DFT results

Experimentally, SnS2 (P-3m1) has an ionisation energy of 6.54 eV. We ran PBE+D3 on an isolated sheet of 4H-tin(IV) sulfide [P63mc] (3-layer stack) and found that its ionization energy is 6.7 eV.

When an isolated sheet of monoclinic TaWTe4 [Cm] (1 monolayer) is calculated with PBE+D3(BJ), the formation energy is 0.0 eV/atom.

When Hg incorporated on the Ga sublattice in rhombohedral ordered In0.75Ga0.25As [R3m] (1 out of 4) is calculated with DFT (PBE), the substitution energy is 1.2 eV.

When hexagonal AuScO2 (10-10) [P63/mmc] (11.2 Å thick film) is calculated with DFT (PBEsol), the surface energy is 0.8 J/m2.

When a neutral Ti vacancy defect (site 1 of 2) in rhombohedral ordered Hf0.2Ti0.8N [R-3m] (supercell size: 40 atoms) is calculated with r2SCAN meta-GGA, the density of states within about 0.4 eV of the Fermi level is 0.372 states/eV per atom.

We ran PW91 on Ga3AlAs3Sb [Pmm2] and found that its formation energy is -0.3 eV/atom.

When the (11-20) surface of MgHg4S5 [R3m] (6.3 Å film) is calculated with DFT (PBE), the mean distance to the nearest neighbour is 2.490 Å, the distance between the film's outermost nuclei is 4.556 Å and the shortest distance between two atoms is 2.397 Å.

When a slab model of the (101) surface of Al2Cu (around 10 angstroms thick, outermost copper swapped out for ruthenium) is calculated with PW91, the density of states within about 0.2 eV of the Fermi level is 0.382 states/eV per atom.